We ran r2SCAN on an extra B atom in amorphous W2N (in one cell, at the most stable site, with nearby atoms W 2.14, W 2.21, W 2.32, W 2.34, W 2.37, W 2.59, W 2.60 Å away) (remark: a learned potential made the glass) and found that its vibrational frequency of B in the fixed host (lowest of three modes) is 368 cm⁻¹, its vibrational frequency of B in the fixed host (middle of three modes) is 468 cm⁻¹ and its vibrational frequency of B in the fixed host (highest of three modes) is 709 cm⁻¹.

When atomic B on the Mo/Si-terminated tetragonal MoSi2(110) surface (1.9 B atoms/nm², most stable site) is calculated with rev-vdW-DF2, the vibrational frequency of B in the fixed host (lowest of three modes) is 233 cm⁻¹, the vibrational frequency of B in the fixed host (middle of three modes) is 546 cm⁻¹ and the vibrational frequency of B in the fixed host (highest of three modes) is 809 cm⁻¹.

We ran r2SCAN on an additional B atom in a-TaN (in one cell, at the most stable site, with nearby atoms Ta 2.13, Ta 2.14, Ta 2.20, Ta 2.27, Ta 2.31, Ta 2.42 Å away) (remark: a most stable site has a host atom moved to another place, and a lower one may have been missed; a learned potential made the glass) and found that its vibrational frequency of B in the fixed host (lowest of three modes) is 540 cm⁻¹, its vibrational frequency of B in the fixed host (middle of three modes) is 706 cm⁻¹ and its vibrational frequency of B in the fixed host (highest of three modes) is 846 cm⁻¹.